Simulation summary

Crystal, Space group, Case, Theory, Calculated lowest direct band-gap energy E_dir [eV]
CrCa2N3, "P-1, No. 2", "(100) face, 4.7 Å thick", optB86b-vdW, 0.706